At the PBEsol level, ordered PbGe0.25Sn0.75 (No. 3) (+2% uniaxial deformation along [001], cell otherwise fixed) shows a computed band-gap energy of 0.0 eV.
At the PBE0 level, ordered Sr0.5Ca0.5TiO3 (No. 63) (-1% (001) biaxial strain) shows a computed band-gap energy of 4.2 eV.
At the AM05 level, CaFe2Te4 (No. 74) shows a computed band-gap energy of 0.0 eV.
At the PW91 level, FeMnCuNi (No. 47) (remark: not the ground state; doubtful: it includes the strain energy of another functional's geometry) shows an E_f of 0.1 eV/atom.
According to EAM (force field), L12 TiPt3 (cell parameters taken from TiAl3) has a bulk modulus B0 of 100 GPa.
At the PET-MAD-S 1.6 (machine-learned potential) level, SrGeS3 (R3m) shows a volume per atom of 22 Å3/atom.
According to LDA, Li2PtSb (No. 216) (cell parameters taken from Li2PtGa) has a computed band-gap energy of 0.0 eV.
According to PBEsol, ordered Ga0.5Al0.5As0.5Sb0.5 (No. 160) (remark: without LO-TO splitting) has an ω_max(Γ) of 323 cm^-1.
According to SevenNet-0 (machine-learned potential), MnPtAgPb (P-42m) has a volume per atom of 19 Å3/atom.
At the SevenNet-l3i5 (machine-learned potential) level, CoNiCuAl (I-4m2) shows a volume per atom of 12 Å3/atom.
According to revPBE, CrMoC2 (No. 123) (cell parameters taken from CrTaC2) has a density of electronic states g(E) within roughly 0.2 eV on either side of the Fermi level of 0.458 states/eV per atom, a Fermi velocity averaged over the Fermi surface of 3.907 10⁵ m/s, an electron spin polarization in an energy window around EF of -2.70 %, a G_VRH of 132.5 GPa, a VRH-averaged elastic modulus E of 329.8 GPa and an elastic constant C11 of 409.1 GPa.
At the PBEsol level, CaLaAlO4 (No. 107) (+3% (110) biaxial strain) shows a computed band-gap energy of 2.8 eV.